DFT-HSE06 predicts that a (100)-oriented surface of tetragonal GaLa5Se4 (I4/m, #87) (9.6 Å thick) (remark: doubtful: it includes the strain energy of another functional's geometry) has a surface energy per unit area of 0.85 J/m2.